Q: What does HSEsol give for the (11-20) surface of RbNdS2 in R-3m (4.1 Å film)?
A: The net moment is 0.75 μB per atom.